Calculations on TaNb3Mo3Pt (Pmmm) with MACE-MPA-0 (machine-learned potential) yield a compression modulus of 242 GPa.